Computed values

Hf substituting for one Sc atom in the outermost atomic layer of Sc-terminated ScSi(010), axes c < a < b by rev-vdW-DF2 (remark: this method missed its lab check on pure metals; run without spin, though it may be magnetic) => E_f(Hf_Sc) with respect to solid Hf and Sc 0.89 eV
Pd on Ta's site in amorphous Ta4N, mean over sites by PBEsol on r2SCAN geometries (remark: not checked against measurements; a learned potential made the glass) => formation energy of the substitutional atom, bulk Pd and Ta references 0.36 eV
substitutional Ir on the Si site 2.8 Å below the Si/Ti-terminated C54-TiSi2(131) surface, axes a < b < c, Ir relaxes off the site by r2SCAN+rVV10 on rescaled rev-vdW-DF2 geometries (remark: the same calculation in rev-vdW-DF2 missed its lab check on pure metals) => E_f(Ir_Si) with respect to solid Ir and Si 0.30 eV, energy of the impurity at this site relative to the same kind of site 4.6 Å deep (negative means more stable here) -0.73 eV
single Cu dopant replacing a host atom 4.4 Å under the Ru(10-11) surface by BEEF-vdW on rescaled rev-vdW-DF2 geometries (remark: the same calculation in rev-vdW-DF2 missed its lab check on pure metals) => E_f(Cu_Ru) with respect to solid Cu and Ru 0.85 eV
hexagonal MoSi2(10-11), Si-terminated, with one top-plane Si replaced by I, I relaxes off the site by r2SCAN+rVV10 on rescaled rev-vdW-DF2 geometries (remark: the same calculation in rev-vdW-DF2 missed its lab check on pure metals) => E_sub (I from HI(g) − ½H2(g), Si to Si(s)) -0.73 eV, energy of the impurity at this site relative to the same kind of site 4.5 Å deep (negative means more stable here) -5.48 eV
Ga_Ti in a-Ti47N33O20, mean over sites by RPBE on r2SCAN geometries (remark: not checked against measurements; a learned potential made the glass) => formation energy of the substitutional atom, bulk Ga and Ti references 3.69 eV
Ge_Ni in NiSi(010) (Ni/Si-terminated, site depth 0.1 Å), axes b < a < c, Ge relaxes off the site by r2SCAN+rVV10 on rescaled rev-vdW-DF2 geometries (remark: the same calculation in rev-vdW-DF2 missed its lab check on pure metals) => Ge_Ni defect formation energy (μ_Ge from solid Ge, μ_Ni from ferromagnetic bulk Ni) 0.58 eV, energy of the impurity at this site relative to the same kind of site 5.0 Å deep (negative means more stable here) -2.74 eV
Hf_Ti in a-Ti38B25N37, mean over sites by PBEsol on r2SCAN geometries (remark: not checked against measurements; a learned potential made the glass) => formation energy of the substitutional atom, bulk Hf and Ti references 0.33 eV
Si-terminated IrSi(011) surface with one Si atom at 4.5 Å depth replaced by Pd, axes b < a < c by RPBE on rescaled rev-vdW-DF2 geometries (remark: the same calculation in rev-vdW-DF2 missed its lab check on pure metals; a whole plane shifted sideways, so it may depend on the slab's size) => E_f(Pd_Si) with respect to solid Pd and Si 3.00 eV
C in place of one Ti atom 0.8 Å below the Si/Ti-terminated TiSi(210) surface, axes b < c < a, C relaxes off the site by rev-vdW-DF2 (remark: this method missed its lab check on pure metals; run without spin, though it may be magnetic; metastable, as the impurity lies lower away from the site) => E_sub (C from CH4(g) − 2 H2(g), Ti to Ti(s)) 4.91 eV, energy of the impurity at this site relative to the same kind of site 5.1 Å deep (negative means more stable here) -0.56 eV
single Ta impurity on a subsurface Ni site 3.4 Å deep in ferromagnetic Ni(100) by RPBE on rescaled rev-vdW-DF2 geometries (remark: the same calculation in rev-vdW-DF2 missed its lab check on pure metals) => Ta_Ni defect formation energy (μ_Ta from solid Ta, μ_Ni from ferromagnetic bulk Ni) -0.90 eV, energy of the impurity at this site relative to the same kind of site 5.2 Å deep (negative means more stable here) 0.02 eV
In_Ru in a-Ru80P20, mean over sites by r2SCAN (remark: not checked against measurements; a learned potential made the glass) => formation energy of the substitutional atom, bulk In and Ru references 0.21 eV
Ir in place of one Al atom 5.4 Å below the Al-terminated Al3Ti(110) surface by rev-vdW-DF2 (remark: this method missed its lab check on pure metals) => E_f(Ir_Al) with respect to solid Ir and Al -0.43 eV
Si-terminated tetragonal WSi2(112) with Zr substituted for one first-layer Si atom by rev-vdW-DF2 (remark: this method missed its lab check on pure metals) => E_f(Zr_Si) with respect to solid Zr and Si -0.32 eV, energy of the impurity at this site relative to the same kind of site 4.4 Å deep (negative means more stable here) -1.63 eV
Si-terminated NbSi2(10-12) surface with one Si atom at 4.1 Å depth replaced by Rh by r2SCAN+rVV10 on rescaled rev-vdW-DF2 geometries (remark: the same calculation in rev-vdW-DF2 missed its lab check on pure metals) => E_f(Rh_Si) with respect to solid Rh and Si 1.49 eV
substitutional V on the Hf site in amorphous Hf41Si11N48, mean over sites by PBEsol on r2SCAN geometries (remark: not checked against measurements; a learned potential made the glass) => formation energy of the substitutional atom, bulk V and Hf references 2.01 eV